DFT results

According to LAK on r²SCAN geometries, an O atom (bonded to 3 Ga; 2.83 Å from the defect) at an O vacancy (charge +2; the missing O was bonded to 3 Ga; nearest metals Ga at 2.2 Å, Ga at 2.2 Å, Ga at 2.8 Å, Ga at 3.3 Å and Zn at 3.4 Å) in amorphous Ga-Zn-O with Ga:Zn = 2:1 (remark: such values missed their lab check; a learned potential made the glass; includes a lasting rearrangement of the glass) has a nuclear quadrupole coupling constant C_Q of ¹⁷O of 6.17 MHz. According to DFT (r2SCAN), an O atom (bonded to 1 In, 2 Ga and 1 Zn; to 1 In and 2 Ga without the defect; 3.92 Å from the defect) at an O vacancy holding one H (charge +1; as H on metal; the missing O was bonded to 1 In and 3 Zn; nearest metals Zn at 1.9 Å, Zn at 1.9 Å, Zn at 2.3 Å, In at 2.4 Å and Ga at 3.6 Å) in amorphous InGaZnO4 (cooled at 270 K/ps) (remark: such values missed their lab check; a learned potential made the glass) has a nuclear quadrupole coupling constant C_Q of ¹⁷O of 2.86 MHz and an EFG tensor asymmetry of 0.54. According to DFT (r2SCAN), an O atom (bonded to 4 Zn; 3.59 Å from the defect) at an O vacancy holding two H (charge +2; as one H on metal and a hydroxyl; the missing O was bonded to 1 Ga and 3 Zn; nearest metals Ga at 1.9 Å, Zn at 1.9 Å, Zn at 2.1 Å, Zn at 2.8 Å and Zn at 3.3 Å) in amorphous Ga-Zn oxide (Ga:Zn = 1:2) (remark: such values missed their lab check; a learned potential made the glass) has a nuclear quadrupole coupling constant C_Q of ¹⁷O of 1.79 MHz and an EFG tensor asymmetry of 0.72. According to HSE06 on r²SCAN geometries, an O atom (bonded to 2 In and 1 Ga; to 2 In, 1 Ga and 1 Zn without the defect; 2.77 Å from the defect) at an O vacancy holding one H (charge -1; as H on metal; the missing O was bonded to 1 In, 1 Ga and 2 Zn; nearest metals Ga at 1.7 Å, Zn at 2.1 Å, In at 2.5 Å, Zn at 2.9 Å and Zn at 3.5 Å) in a-In–Ga–Zn–O with cation ratio In:Ga:Zn = 4:2:3 (remark: such values missed their lab check; a learned potential made the glass; it may ionize in a larger cell; metals trap two of the electrons, and in HSE06 such forms are almost never as stable as charge +1) has a nuclear quadrupole coupling constant C_Q of ¹⁷O of 5.63 MHz. At the LAK on r²SCAN geometries level, an O atom (bonded to 1 In, 1 Ga and 1 Zn; 3.13 Å from the defect) at an O vacancy holding one H (charge -1; as H on metal; the missing O was bonded to 1 In, 1 Ga and 1 Zn; nearest metals Ga at 2.1 Å, Zn at 2.3 Å, Zn at 3.1 Å, In at 3.4 Å and Zn at 3.5 Å) in a-In–Ga–Zn–O with cation ratio In:Ga:Zn = 1:3:6 (remark: such values missed their lab check; a learned potential made the glass; it may ionize in a larger cell; metals trap two of the electrons, and in HSE06 such forms are almost never as stable as charge +1) shows a nuclear quadrupole coupling constant C_Q of ¹⁷O of 3.65 MHz. At the HSE06 on r²SCAN geometries level, an O atom (bonded to 4 In; 3.52 Å from the defect) at interstitial H (charge -1; as a hydroxyl; nearest metals In at 2.6 Å, In at 2.7 Å, In at 2.8 Å, In at 2.9 Å and In at 2.9 Å) in am-In₂O₃ (remark: such values missed their lab check; a learned potential made the glass; it may ionize in a larger cell; metals trap two of the electrons, and in HSE06 such forms are almost never as stable as charge +1; includes a lasting rearrangement of the glass) shows a nuclear quadrupole coupling constant C_Q of ¹⁷O of -3.25 MHz. At the LAK on r²SCAN geometries level, an O atom (bonded to 1 In, 1 Ga and 1 Zn; 3.51 Å from the defect) at an O vacancy (charge 0; the missing O was bonded to 1 In, 2 Ga and 1 Zn; nearest metals In at 1.7 Å, Ga at 2.0 Å, Zn at 2.1 Å, Ga at 2.2 Å and In at 3.7 Å) in a-In–Ga–Zn–O with cation ratio In:Ga:Zn = 3:1:2 (remark: such values missed their lab check; a learned potential made the glass; it may ionize in a larger cell) shows a nuclear quadrupole coupling constant C_Q of ¹⁷O of 4.52 MHz. According to LAK on r²SCAN geometries, an O atom (bonded to 3 Ga; 3.38 Å from the defect) at an O vacancy holding one H (charge -1; as H on metal; the missing O was bonded to 3 Ga; nearest metals Ga at 1.6 Å, Ga at 1.8 Å, Ga at 2.1 Å, Ga at 3.4 Å and Ga at 3.4 Å) in amorphous Ga-Zn-O with Ga:Zn = 5:1 (remark: such values missed their lab check; a learned potential made the glass; metals trap two of the electrons, and in HSE06 such forms are almost never as stable as charge +1) has a nuclear quadrupole coupling constant C_Q of ¹⁷O of 5.37 MHz. At the LAK on r²SCAN geometries level, an O atom (bonded to 4 In; 2.36 Å from the defect) at an O vacancy holding one H (charge -1; as H on metal; the missing O was bonded to 4 In; nearest metals In at 2.2 Å, In at 2.4 Å, In at 2.5 Å, In at 2.6 Å and In at 2.6 Å) in amorphous In-Ga-Zn oxide (In:Ga:Zn = 10:1:1) (remark: such values missed their lab check; a learned potential made the glass; it may ionize in a larger cell; metals trap two of the electrons, and in HSE06 such forms are almost never as stable as charge +1) shows a nuclear quadrupole coupling constant C_Q of ¹⁷O of 2.20 MHz. At the DFT (r2SCAN) level, an O atom (bonded to 1 In and 3 Zn; 3.38 Å from the defect) at interstitial H (charge +1; as a hydroxyl; nearest metals Zn at 2.5 Å, Zn at 2.6 Å, In at 2.7 Å, In at 3.0 Å and Zn at 3.3 Å) in a-In–Ga–Zn–O with cation ratio In:Ga:Zn = 5:1:6 (remark: such values missed their lab check; a learned potential made the glass) shows a nuclear quadrupole coupling constant C_Q of ¹⁷O of 2.88 MHz and an EFG tensor asymmetry of 0.74. According to LAK on r²SCAN geometries, an O atom (bonded to 1 In and 3 Zn at 1.92 to 2.25 Å) in a-In–Ga–Zn–O with cation ratio In:Ga:Zn = 5:1:3 (defect-free, quenched sample 3) (remark: such values missed their lab check; a learned potential made the glass) has a nuclear quadrupole coupling constant C_Q of ¹⁷O of 2.71 MHz. According to DFT (r2SCAN), an O atom (bonded to 2 In and 2 Zn; 2.92 Å from the defect) at interstitial H (charge -1; as H on metal; nearest metals Zn at 1.7 Å, In at 1.8 Å, Zn at 2.7 Å, Zn at 2.8 Å and Zn at 2.8 Å) in amorphous In-Zn-O with In:Zn = 1:1 (remark: such values missed their lab check; a learned potential made the glass; usually not the lowest form at this charge) has a nuclear quadrupole coupling constant C_Q of ¹⁷O of -1.85 MHz and an EFG tensor asymmetry of 0.66. At the r²SCAN with semicore states level, an O atom (bonded to 1 In, 1 Ga and 1 Zn at 1.84 to 2.13 Å) in a-In–Ga–Zn–O with cation ratio In:Ga:Zn = 1:3:2 (defect-free, quenched sample 1) (remark: such values missed their lab check; a learned potential made the glass) shows a nuclear quadrupole coupling constant C_Q of ¹⁷O of 3.40 MHz. According to HSE06 on r²SCAN geometries, an O atom (bonded to 3 In and 1 Zn; 3.21 Å from the defect) at interstitial H (charge -1; as a hydroxyl; nearest metals In at 2.4 Å, In at 2.5 Å, In at 2.8 Å, In at 2.9 Å and In at 2.9 Å) in a-In–Ga–Zn–O with cation ratio In:Ga:Zn = 4:1:1 (remark: such values missed their lab check; a learned potential made the glass; it may ionize in a larger cell; metals trap two of the electrons, and in HSE06 such forms are almost never as stable as charge +1; includes a lasting rearrangement of the glass) has a nuclear quadrupole coupling constant C_Q of ¹⁷O of 1.56 MHz. At the LAK on r²SCAN geometries level, an O atom (bonded to 3 Ga; 3.33 Å from the defect) at an O vacancy holding one H (charge -1; as H on metal; the missing O was bonded to 3 Ga; nearest metals Ga at 1.8 Å, Ga at 1.9 Å, Ga at 2.4 Å, Ga at 3.3 Å and Ga at 3.6 Å) in am-Ga₂O₃ (remark: such values missed their lab check; a learned potential made the glass; metals trap two of the electrons, and in HSE06 such forms are almost never as stable as charge +1) shows a nuclear quadrupole coupling constant C_Q of ¹⁷O of 5.75 MHz. At the DFT (r2SCAN) level, an O atom (bonded to 1 In, 1 Ga and 2 Zn; 3.10 Å from the defect) at interstitial H (charge -1; as H on metal; nearest metals Zn at 1.6 Å, Zn at 1.9 Å, Zn at 2.1 Å, Zn at 2.3 Å and Zn at 3.0 Å) in a-In–Ga–Zn–O with cation ratio In:Ga:Zn = 2:1:3 (remark: such values missed their lab check; a learned potential made the glass; usually not the lowest form at this charge) shows a nuclear quadrupole coupling constant C_Q of ¹⁷O of -1.21 MHz and an EFG tensor asymmetry of 0.56. At the LAK on r²SCAN geometries level, an O atom (bonded to 1 In and 3 Zn; 2.91 Å from the defect) at an O vacancy holding one H (charge -1; as H on metal; the missing O was bonded to 4 Zn; nearest metals Zn at 1.5 Å, Zn at 1.7 Å, In at 2.1 Å, Zn at 2.7 Å and Zn at 3.3 Å) in a-In–Ga–Zn–O with cation ratio In:Ga:Zn = 1:1:4 (remark: such values missed their lab check; a learned potential made the glass; it may ionize in a larger cell; metals trap two of the electrons, and in HSE06 such forms are almost never as stable as charge +1; the sign means little, as η is near 1) shows a nuclear quadrupole coupling constant C_Q of ¹⁷O of -2.70 MHz. At the DFT (r2SCAN) level, an O atom (bonded to 2 In and 1 Ga; 3.42 Å from the defect) at an O vacancy holding one H (charge +1; as H on metal; the missing O was bonded to 1 In, 1 Ga and 1 Zn; nearest metals Ga at 1.8 Å, Zn at 1.9 Å, In at 2.2 Å, In at 3.5 Å and Ga at 3.5 Å) in a-In–Ga–Zn–O with cation ratio In:Ga:Zn = 2:1:2 (remark: such values missed their lab check; a learned potential made the glass) shows a nuclear quadrupole coupling constant C_Q of ¹⁷O of 5.58 MHz and an EFG tensor asymmetry of 0.30. According to DFT (r2SCAN), an O atom (bonded to 2 In and 2 Zn at 1.93 to 2.20 Å) in amorphous In-Zn-O with In:Zn = 1:5 (defect-free, quenched sample 2) (remark: such values missed their lab check; a learned potential made the glass; the sign means little, as η is near 1) has a nuclear quadrupole coupling constant C_Q of ¹⁷O of 2.68 MHz and an EFG tensor asymmetry of 0.96. At the LAK on r²SCAN geometries level, an O atom (bonded to 3 In at 2.09 to 2.12 Å) in a-In–Ga–Zn–O with cation ratio In:Ga:Zn = 2:1:1 (defect-free, quenched sample 3) (remark: such values missed their lab check; a learned potential made the glass) shows a nuclear quadrupole coupling constant C_Q of ¹⁷O of 4.18 MHz. According to DFT (r2SCAN), an O atom (bonded to 2 In and 2 Zn at 1.86 to 2.17 Å) in a-In–Ga–Zn–O with cation ratio In:Ga:Zn = 1:1:2 (defect-free, quenched sample 4) (remark: such values missed their lab check; a learned potential made the glass) has a nuclear quadrupole coupling constant C_Q of ¹⁷O of 1.84 MHz and an EFG tensor asymmetry of 0.51. At the LAK on r²SCAN geometries level, an O atom (bonded to 2 In and 2 Ga; 3.06 Å from the defect) at interstitial H (charge +1; as a hydroxyl; nearest metals In at 2.4 Å, In at 2.6 Å, Ga at 2.6 Å, Ga at 2.6 Å and Zn at 2.7 Å) in amorphous In-Ga-Zn oxide (In:Ga:Zn = 3:2:1) (remark: such values missed their lab check; a learned potential made the glass) shows a nuclear quadrupole coupling constant C_Q of ¹⁷O of 3.08 MHz. According to HSE06 on r²SCAN geometries, an O atom (bonded to 2 In and 1 Ga; 2.83 Å from the defect) at an O vacancy (charge 0; the missing O was bonded to 3 Ga; nearest metals Ga at 1.5 Å, Ga at 1.6 Å, Ga at 2.2 Å, Ga at 3.5 Å and Ga at 3.9 Å) in amorphous In-Ga-O with In:Ga = 1:5 (remark: such values missed their lab check; a learned potential made the glass) has a nuclear quadrupole coupling constant C_Q of ¹⁷O of 5.91 MHz. At the HSE06 on r²SCAN geometries level, an O atom (bonded to 1 In, 1 Ga and 2 Zn; 3.78 Å from the defect) at an O vacancy holding two H (charge +2; as one H on metal and a hydroxyl; the missing O was bonded to 3 Ga; nearest metals Ga at 1.8 Å, Ga at 2.4 Å, Ga at 2.8 Å, Ga at 2.9 Å and Ga at 3.1 Å) in a-In–Ga–Zn–O with cation ratio In:Ga:Zn = 1:4:1 (remark: such values missed their lab check; a learned potential made the glass) shows a nuclear quadrupole coupling constant C_Q of ¹⁷O of -3.12 MHz.